Calculated properties

| Crystal | Space group | System | Functional | Remark | Result |
|---|---|---|---|---|---|
| sapphire (Al2O3) | - | C–Ga complex (C_Al–Ga_Al), lowest-energy structure taken separately for each charge | DD-r2SCAN | the supercell may bias an open shell's anisotropy; not checked against measurements | minimum principal component of the elastic dipole tensor, charge state +3, Fermi level at the valence band maximum (positive for expansion) 2.1 eV; median eigenvalue of Pij for q = +3 and EF = Ev (positive = lattice expansion) 3.3 eV; largest principal elastic dipole component, q = +3, Fermi level referenced to and set at the VBM (positive sign for lattice dilation) 36.5 eV |
| 4H-SiC | P63mc | vanadium (V, which isn't a vacancy) on Si's site, in its lowest form at each charge | r2SCAN meta-GGA | not checked against measurements | minimum principal component of the elastic dipole tensor, charge state +1, Fermi level at the valence band maximum (positive for expansion) -0.3 eV; median eigenvalue of Pij for q = +1 and EF = Ev (positive = lattice expansion) 4.9 eV; largest principal elastic dipole component, q = +1, Fermi level referenced to and set at the VBM (positive sign for lattice dilation) 4.9 eV |
| GaN | - | Ca–F complex (Ca_Ga–F_N), lowest-energy structure taken separately for each charge | HSE06 hybrid DFT | not checked against measurements | minimum principal component of the elastic dipole tensor, charge state -1, Fermi level at the valence band maximum (positive for expansion) 11.3 eV; median eigenvalue of Pij for q = -1 and EF = Ev (positive = lattice expansion) 17.2 eV; largest principal elastic dipole component, q = -1, Fermi level referenced to and set at the VBM (positive sign for lattice dilation) 25.1 eV |
| GaAs | - | Fe at an interstitial site, lowest-energy structure taken separately for each charge | DD-r2SCAN | - | minimum principal component of the elastic dipole tensor, charge state +2, Fermi level at the valence band maximum (positive for expansion) 7.2 eV; median eigenvalue of Pij for q = +2 and EF = Ev (positive = lattice expansion) 7.2 eV; largest principal elastic dipole component, q = +2, Fermi level referenced to and set at the VBM (positive sign for lattice dilation) 8.4 eV |
| monoclinic ZrO2 | No. 14 | vanadium incorporated on the Zr sublattice, lowest-energy structure taken separately for each charge | HSE06 hybrid DFT | the supercell may bias an open shell's anisotropy; not checked against measurements | minimum principal component of the elastic dipole tensor, charge state -1, Fermi level at the valence band maximum (positive for expansion) -7.3 eV; median eigenvalue of Pij for q = -1 and EF = Ev (positive = lattice expansion) -6.8 eV; largest principal elastic dipole component, q = -1, Fermi level referenced to and set at the VBM (positive sign for lattice dilation) -1.8 eV |
| c-BN | - | C–Si complex (C_B–Si_B), lowest-energy structure taken separately for each charge | r2SCAN meta-GGA | not checked against measurements | minimum principal component of the elastic dipole tensor for q = 0 (positive = expansive) 7.4 eV; second-largest principal component of the elastic dipole tensor for charge state 0 (positive if the defect expands the lattice) 16.1 eV; largest principal value of the elastic dipole tensor in charge state 0 (positive for lattice expansion) 37.2 eV |
| cubic C | No. 227 | N–vacancy complex (N_C–V_C), ground-state configuration along the migration path | DFT (PBEsol) | a rival form or path lies close; the same calculation in r2SCAN missed its lab check | minimum principal component of the elastic dipole tensor, charge state -1, Fermi level at the valence band maximum (positive for expansion) -4.3 eV; median eigenvalue of Pij for q = -1 and EF = Ev (positive = lattice expansion) -4.3 eV; largest principal elastic dipole component, q = -1, Fermi level referenced to and set at the VBM (positive sign for lattice dilation) 7.4 eV |
| α-quartz SiO2 | P3221 | C on Si's site next to Zr on Si's site, in its lowest form at each charge | r2SCAN meta-GGA | the supercell may bias an open shell's anisotropy; not checked against measurements | minimum principal component of the elastic dipole tensor, charge state +1, Fermi level at the valence band maximum (positive for expansion) 0.6 eV; median eigenvalue of Pij for q = +1 and EF = Ev (positive = lattice expansion) 2.8 eV; largest principal elastic dipole component, q = +1, Fermi level referenced to and set at the VBM (positive sign for lattice dilation) 7.3 eV |
| wurtzite ZnO | P63mc | Ag on Zn's site next to Li on Zn's site, in its lowest form at each charge | HSE06 hybrid DFT | not checked against measurements | minimum principal component of the elastic dipole tensor, charge state -1, Fermi level at the valence band maximum (positive for expansion) 0.0 eV; median eigenvalue of Pij for q = -1 and EF = Ev (positive = lattice expansion) 2.2 eV; largest principal elastic dipole component, q = -1, Fermi level referenced to and set at the VBM (positive sign for lattice dilation) 5.2 eV |
| m-HfO2 | - | Lu–vacancy complex (Lu_Hf–V_O), lowest-energy structure taken separately for each charge | r2SCAN meta-GGA | not checked against measurements | minimum principal component of the elastic dipole tensor, charge state -1, Fermi level at the valence band maximum (positive for expansion) 1.8 eV; median eigenvalue of Pij for q = -1 and EF = Ev (positive = lattice expansion) 3.9 eV; largest principal elastic dipole component, q = -1, Fermi level referenced to and set at the VBM (positive sign for lattice dilation) 8.6 eV |
| HfZrO4 | No. 7 | La–vacancy complex (La_Hf–V_O), ordered alloy, lowest-energy configuration for each charge state | r2SCAN meta-GGA | not checked against measurements | minimum principal component of the elastic dipole tensor, charge state +1, Fermi level at the valence band maximum (positive for expansion) 8.1 eV; median eigenvalue of Pij for q = +1 and EF = Ev (positive = lattice expansion) 13.0 eV; largest principal elastic dipole component, q = +1, Fermi level referenced to and set at the VBM (positive sign for lattice dilation) 14.2 eV |
| Ge | - | Nb substitutional, lowest-energy structure taken separately for each charge | r2SCAN meta-GGA | - | minimum principal component of the elastic dipole tensor for q = 0 (positive = expansive) 3.7 eV; second-largest principal component of the elastic dipole tensor for charge state 0 (positive if the defect expands the lattice) 3.7 eV; largest principal value of the elastic dipole tensor in charge state 0 (positive for lattice expansion) 5.9 eV |